free pair of neutral fluorine and cesium atoms, lowest electronic state found, classical scattering, repulsive part of the potential, vs. center-of-mass energy / scalar-relativistic CCSD(T) (remark: not checked against measurements) / momentum-transfer cross section (at 100 eV): 3.29 Å² / momentum-transfer cross section (at 300 eV): 2.05 Å² / momentum-transfer cross section (at 1000 eV): 1.00 Å² / momentum-transfer cross section (at 3000 eV): 0.464 Å²
single Ni adatom at an A step (with a square microfacet) of Ru(0001) / r²SCAN+rVV10 (remark: this method missed its lab check on barriers; the slab's magnetism may be an artefact) / hopping barrier on the upper terrace: 0.302 eV / hopping barrier along the step's foot: 0.791 eV / barrier for descending the step by exchange, from its upper edge: 0.753 eV / Ehrlich-Schwoebel barrier by exchange (descent saddle less terrace saddle): 0.574 eV
free pair of neutral germanium and xenon atoms, lowest electronic state found, classical scattering, repulsive part of the potential, vs. center-of-mass energy / scalar-relativistic MP2 (remark: not checked against measurements) / momentum-transfer cross section (at 100 eV): 5.06 Å² / momentum-transfer cross section (at 300 eV): 3.09 Å²
interstitial O in amorphous In-Zn oxide (In:Zn = 1:2), at a site where it rests at charge 0 as a peroxide ion, with O bonded to Zn at 1.97 Å, Zn at 2.08 Å, and O bonded to In at 2.13 Å, In at 2.23 Å, Zn at 2.42 Å, Fermi level at the conduction band minimum, against ½O2 / DD-PBE0 (remark: a learned potential made the glass; not checked against measurements, and a related check on crystals missed; a single hole may be bound too weakly; one site in one model) / formation energy (charge -1): 0.64 eV